Computed values

At the r²SCAN level, OsRu2Pd4 (space group C2/m) shows a mean Os–neighbor distance (12 nearest neighbors) of 2.697 Å and a mean Ru–neighbor distance (12 nearest neighbors) of 2.710 Å.